DFT results

- Pb15TiO17 (Pmm2): r²SCAN bulk modulus 31 GPa
- SrCoGe2O6 (C2/c): r2SCAN+U bulk modulus 109 GPa
- AlSiSe (#166): r2SCAN+D4 bulk modulus 37 GPa
- V₃Zn (#65): r²SCAN bulk modulus 123 GPa
- YbAu₂ (#139): r²SCAN bulk modulus 87 GPa
- Ba₈In₈O₁₉ (#8): r2SCAN+rVV10 bulk modulus 100 GPa
- stannite-type Cu₂HgGeTe₄: r2SCAN+rVV10 bulk modulus 55 GPa
- ScCr(BO₃)₂ (#148): r²SCAN bulk modulus 194 GPa